Calculated properties

KLi$_6$BiO$_6$ in R$\bar{3}$m, No. 166, +1.5% [1$\bar{1}$00] uniaxial strain | PBE+D4 | mean electron mass 0.49 electron masses
Cs$_2$PtC$_2$ in P$\bar{3}$m1, No. 164 | PW91 | mean electron mass 0.34 electron masses
CaSrHfSnO$_6$ in Pmmm, No. 47 | r²SCAN | mean electron mass 0.35 electron masses
Pb$_2$HfTiS$_6$ in Pmm2, No. 25, P = 6 GPa | PBE (remark: doubtful) | mean electron mass 0.40 electron masses
LiCaP in P$\bar{6}$2m, No. 189 | LDA | mean electron mass 0.35 electron masses
Sn3S5Se in P3m1, -1.5% biaxial strain in the (0001) plane | PBE+D3(BJ) | mean electron mass 0.36 electron masses
cubic barium titanium oxide, +1.2% (001) biaxial strain | r²SCAN | mean electron mass 0.66 electron masses [observed: BaTiO3 (P4mm): electron mass 6.5 m_e (n-type)]
CaH2O2 in P-3m1, +1.5% biaxial strain in the (0001) plane | PBE+D3(BJ) | mean electron mass 0.48 electron masses
LiCaBi in F-43m | PBEsol | mean electron mass 0.15 electron masses
Cd$_2$Zn$_6$S$_6$TeSe in Pm, No. 6, +2% (100) biaxial strain | LDA | mean electron mass 0.10 electron masses
LaTaN$_2$O in Fmmm, No. 69, -2% [010] uniaxial strain | PBE | mean electron mass 0.37 electron masses
SrCaSn$_2$O$_6$ in I$\bar{4}$2m, No. 121 | PBEsol | mean electron mass 0.30 electron masses
TiSiC$_2$ in P6$_3$mc, No. 186, using the HfSiC$_2$ cell parameters | PW91 | mean electron mass 0.49 electron masses
RbAlSiO4 in P63, +3% uniaxial strain along [11-20], other dimensions held | PBE | mean electron mass 0.46 electron masses
zinc tin trioxide in R32, No. 155 | PBEsol | mean electron mass 0.18 electron masses
Tl$_6$NbAsSe$_8$ in P$\bar{4}$3m, No. 215, (001) biaxial strain, ε$_∥$ = -3%, ε$_⊥$ = 0 | PBE | mean electron mass 0.33 electron masses